Computed values

Within optB88-vdW//rev-vdW-DF2, the reaction SiH2Cl2* → SiH2Cl* + Cl* on Si-terminated TaSi2(10-12) precovered with 6.5 I per nm² (1.53 nm² cell) (remark: the same calculation in rev-vdW-DF2 missed its lab check on clean surfaces' barriers; the layer rearranges into a higher form than its reference, and a lower one may exist; the search may have missed a lower arrangement of the layer; it binds differently on the clean surface) is found to have a transition-state energy relative to that on the clean surface, both referenced to the gas phase of 2.12 eV.
Within LAK on r²SCAN geometries, a Zn atom (neighbours O at 1.88, 1.88 and 1.90 Å; nearest metal Zn at 2.63 Å; 2.14 Å from the defect) at an O vacancy (charge +2; the missing O was bonded to 2 In and 2 Zn; nearest metals Zn at 2.1 Å, In at 2.2 Å, In at 2.6 Å, Zn at 2.8 Å and Zn at 3.1 Å) in amorphous In-Ga-Zn oxide (In:Ga:Zn = 5:1:6) (remark: such values missed their lab check; a learned potential made the glass) is found to have a C_Q (e²qQ/h) of ⁶⁷Zn of 58.4 MHz and a quadrupole asymmetry parameter η of 0.09.
Within DFT-PBEsol, W diffusing along the Σ7 (321) grain boundary with symmetric tilt about [1̄11] in face-centred cubic Rh (remark: the same calculation in r2SCAN missed its lab check) is found to have an energy of substitutional W above the most favourable W configuration there of 0.00 eV and an energy of the W_Rh–V_Rh pair relative to the most stable W state there of 1.10 eV.
Within PBEsol (partly with r²SCAN force constants) + T-matrix and Boltzmann transport, a Ni interstitial in wurtzite aluminium nitride (P6₃mc, No. 186) (charge +1, 1 unpaired electron, no free-carrier scattering, 1e20 defects/cm³, averaged over directions) (remark: the same calculation in r2SCAN missed its lab check on dopants that give free carriers; the defect's scattering is probably a little low; leaves out scattering by the defect's spin or reorientation; sensitive to a small gap between the defect's levels) is found to have a κ_L (300 K, boundary MFP 20 nm) of 26.4 W m-1 K-1, a κ_L (300 K, boundary MFP 100 nm) of 51.0 W m-1 K-1 and a κ_L (300 K, boundary MFP 1000 nm) of 74.4 W m-1 K-1.
A Cl atom (in ClH2Si; bonded to Si) of reacted SiH2Cl2 (split into ClH2Si (on O) and Cl (on Zn)) on hydroxyl-covered wurtzite-type ZnO(0001) bearing 5.6 bridge-bonded OH groups per square nanometer (coverage 0.92 per nm²) was studied in PBEsol ΔSCF on r²SCAN+rVV10 geometries (remark: its lab check passed, but had no case like this; the slab has an unscreened polarization field; the slab's own field lowers the top's lines by roughly 0.2 eV against the substrate's; other products may be lower), where its Cl 2p3/2 BE (vs. E_vac of the adsorbate-free surface, one-point calibration to experiment) equals 203.12 eV.
Within HSE06 on r²SCAN geometries, an O atom (bonded to 1 In and 2 Ga; 2.52 Å from the defect) at an O vacancy with one H 2.1 Å away (charge -1; as H on metal; the missing O was bonded to 2 Ga and 1 Zn; the metals nearest to the vacant site are Ga at 1.4 Å, Ga at 1.4 Å, Zn at 1.9 Å, Ga at 3.8 Å and In at 3.8 Å) in amorphous InGaZnO4 of low density (5.24 g/cm³) (remark: such values missed their lab check; a learned potential made the glass; metals trap two of the electrons, and in HSE06 such forms are almost never as stable as charge +1) is found to have a C_Q (e²qQ/h) of ¹⁷O of 5.16 MHz.
Co substituting for In in bixbyite diindium trioxide (Ia3̄, No. 206) (on the In site with 6 O neighbours at a mean 2.18 Å, net spin 4 μB at charge 0 and 3 μB at charge -1) was studied in HISS (remark: the carrier changes its orbital on the way; a real capture probably passes through an excited state; such barriers missed their lab check, and real ones can be far lower), where its classical electron capture barrier at charge 0 from the configuration coordinate diagram equals 0.03 eV and its ΔE_b for e⁻ capture (Marcus), initial charge state 0 equals 0.03 eV.
Within HISS, Rh substituting for Ti in tetragonal strontium titanium trioxide (net spin 3 μB at charge +2 and 2 μB at charge +1) (remark: depends on the cell's size; the host itself traps this carrier about as well; may include a distortion of the host itself; this method missed its lab check) is found to have a double donor level (+2/+1) above E_v of 0.56 eV and a double donor level (+2/+1) below E_c of 3.50 eV.
Within r²SCAN on HSE06 geometries, a defect pair of Mg substituting for Al and Si substituting for Al in theta-aluminum(III) oxide (charge -1, spin 1/2, on the Al site with 4 O at a mean 1.77 Å and the Al site with 6 O at a mean 1.93 Å, about C1 symmetry, nucleus: Mg with 6 O at 2.00 to 2.13 Å, part of the defect, 3.36 Å from the atom with the most spin) (remark: this charge is never the stable one) is found to have a ²⁵Mg quadrupolar coupling constant C_Q of -4.96 MHz and a local spin population from Voronoi analysis of 0.000 electrons.
An ordered monolayer of the silanetriol C11H27NO3Si (O-H* + R-Si(OH)3 → O-Si(OH)2R* + H2O, R = 11-aminoundecyl) on 4H-polytype SiC(0001) with every topmost Si atom bearing one OH (4.07 molecules per nm², 1 per cell) was studied in r²SCAN+rVV10 on rev-vdW-DF2 geometries (remark: this kind of calculation missed its lab check; on the hexagonally stacked one of this polytype's two terraces; such changes were mostly too negative; the silanes aren't cross-linked; the uncoated slab has two close forms, which differ in work function), where its WF shift vs. uncoated substrate (flat-band vacuum-level step) equals -0.25 eV.
Cu substituting for Ti at the Σ3 (112)[1-10] symmetric tilt grain boundary in rock-salt TiN (one solute atom per 0.88 nm²) was studied in RPBE (remark: not checked against measurements), where its segregation energy at the most stable site, relative to a substitutional site in bulk TiN (negative = favorable segregation) equals -0.85 eV.
the reaction of H₃O⁺(aq) with the SiO₂ model cluster Si(OH)₃-OSi(OH)₃ that hydrolyzes the Si–O bond (6 further explicit waters, etchant at 1 mol/L, associative path) was studied in ωB97M-V/C-PCM//B3LYP-D4 (remark: this method missed its lab check; probably too high, as the hydronium must stay beside the bond), where its complexation free energy at 25 °C (reactant complex minus separated reactants) equals 11.7 kJ/mol, its Gibbs energy of the addition intermediate at 25 °C measured from the isolated reactants equals 59.8 kJ/mol, its ΔG(separated reactants → TS2) for Si–O bond cleavage with 2 transfers of H at 25 °C equals 80.1 kJ/mol and its ΔG(separated reactants → product complex) at 25 °C equals 32.4 kJ/mol.
Within RPBE on r²SCAN geometries, Ag migration by the interstitial mechanism in Nb (Im-3m) (remark: the same calculation in r2SCAN missed its lab check) is found to have a height of the highest saddle point above the substitutional configuration of the diffusing atom of 3.85 eV.
interstitial H near the interface of Al2O3 on In-terminated InP(001) (0.3 Å into the InP from interface 2, the lower cation-terminated (001) face of InP against Al2O3, bonded to 1 O at charge +1, bonded to 1 O at charge -1) was studied in DFT-r2SCAN (remark: one site in one model; one charge is only metastable; includes a wider rearrangement of the stack; the H stays a proton, with its electrons on the stack's own atoms; not converged with the cell's size; the same calculation in HSE06 missed its lab check), where its Fermi level position above the InP VBM where the stable charge state changes between 0 and -1 equals 1.50 eV.
an extra Br atom in amorphous MoN (in one cell, at the most stable site, with nearby atoms Mo 2.49, Mo 2.54, Mo 2.57, N 2.64, Mo 2.81, N 2.83, N 2.83, N 2.86 Å away) was studied in DFT-r2SCAN (remark: a most stable site has a host atom moved to another place, and a lower one may have been missed; a learned potential made the glass), where its vibration frequency of the softest of the three bromine modes in a static host equals 142 cm^-1, its median of the three bromine vibration frequencies in the frozen-host approximation equals 185 cm^-1 and its highest of the three Br vibrational frequencies with host atoms fixed equals 268 cm^-1.
the CsCl-type IrAl(110) / 15.8 O atoms per nm² / CsCl-type IrAl(110) junction (listed from the bottom up, close-packed rows parallel) was studied in LAK + Landauer transport (remark: the same calculation in r2SCAN missed its lab check on sharp joins of pure metals; an idealized interface; a lower structure may exist), where its resistance-area product equals 225 fΩ m², its mean reflection coefficient for electrons equals 98.4 % and its Landauer G/A equals 0.004376 ×10¹⁵ S/m².
Within HSE06 on r²SCAN geometries, a metal with a share of the trapped electrons at an O vacancy (charge 0) in amorphous In-Ga-Zn oxide (In:Ga:Zn = 1:2:1) (remark: such values missed their lab check, which had only other elements; a learned potential made the glass; some sites include a lasting rearrangement of the glass) is found to have a site-averaged magnitude of C_Q for ¹¹⁵In coordinated to 5 O (4 sites) of 190 MHz.
the third intermediate in the aqueous cleavage of the Ge-O bond of Ge(OH)F2-OSiH3 (a cluster model of SiGe's oxide) by F⁻ (3 further explicit waters, etchant at 1 mol/L, associative path; at this point: adduct) was studied in B3LYP-D4/C-PCM, where its Ge–O_LG distance (LG: leaving group) equals 1.923 Å.
Within DFT-r2SCAN, an O atom (bonded to 1 Ga and 2 Zn; 2.45 Å from the defect) at interstitial H (charge -1; as a hydroxyl; nearest metals Zn at 2.2 Å, Zn at 2.4 Å, Zn at 2.4 Å, Zn at 2.4 Å and Zn at 2.7 Å) in amorphous Ga-Zn mixed oxide with a molar Ga-to-Zn ratio of 1:2 (remark: not checked against measurements; a learned potential made the glass; metals trap two of the electrons, and in HSE06 such forms are almost never as stable as charge +1; includes a lasting rearrangement of the glass; without the cell's charged background, about 0.2 eV higher per unit of positive charge; with the core hole its sign may differ) is found to have an initial-state ΔBE(O 1s) vs. the O mean in the defect-free film of -0.17 eV and an initial-state contribution to the O 1s binding energy shift, referenced to the same atom with no defect present of 0.21 eV.
Within RPBE on rescaled r²SCAN geometries, a freestanding 0.21 nm (011̄2) film of trigonal Al₃Pt₂ (P3̄m1, No. 164) (3 atomic layers, 300 K, current along [01-1-1]) (remark: not checked against measurements) is found to have a ballistic Landauer conductance per unit width at μ − E_F = -0.2 eV of 0.597 G₀/nm, a ballistic Landauer conductance per unit width at μ − E_F = -0.1 eV of 0.686 G₀/nm, a ballistic Landauer conductance per unit width at μ − E_F = +0.1 eV of 1.10 G₀/nm and a ballistic Landauer conductance per unit width at μ − E_F = +0.2 eV of 1.47 G₀/nm.
Within rev-vdW-DF2, the reaction Sc(MeCp)3* → Sc(MeCp)2* + (MeCp)* on Al/Sc-terminated Al3Sc(111) precovered with 6.9 CH3 per nm² (2.03 nm² cell) (remark: this method missed its lab check on clean surfaces' barriers; only an estimate, as no saddle converged) is found to have a transition-state energy relative to the adsorbed reactant of 1.95 eV and a transition-state energy referenced to the vapor-phase reactant of 1.37 eV.
a shorted capacitor of polar (Pca21) ZrO2 (001) between Ti-ended TiN(111) electrodes (8 cation planes thick, rock-salt TiN strained to fit the film, abrupt single-domain model, polarization counted from cubic fluorite, with 1/2 O added for each outermost cation at its top interface, polarized toward the top interface, at the interface that the polarization points toward) was studied in r²SCAN+rVV10 (remark: not checked against measurements; the film reconstructed here), where its surface density of contacts between the film's O and the electrode's Ti equals 33.8 per nm², its d_min(O_film–Ti_electrode) equals 2.01 Å, its average O(film)–Ti(electrode) contact distance equals 2.18 Å, its surface density of contacts between the film's Zr and the electrode's Ti equals 22.5 per nm², its d_min(Zr_film–Ti_electrode) equals 2.94 Å and its average Zr(film)–Ti(electrode) contact distance equals 3.28 Å.
polar o-Hf₀.₅Zr₀.₅O₂ co-doped with cation-site La (3.12%) and anion-site H (1.56%) (stress-free, one quasi-random Zr16Hf15LaO63H cell) was studied in DFT-PBEsol (remark: not checked against measurements), where its a-axis lattice parameter equals 5.253 Å, its unit-cell edge b equals 5.052 Å and its cell length c equals 5.075 Å.
Cu substituting for Si in cubic ruthenium monosilicide (Pm3̄m, No. 221) was studied in DFT-r2SCAN, where its Cu Bader charge equals 0.20 e, its local magnetic moment on Cu equals 0 Bohr magnetons, its defect relaxation volume equals -1.2 Å^3, its minimum Cu-Ru distance equals 2.59 Å and its minimum Cu-Si distance equals 2.86 Å.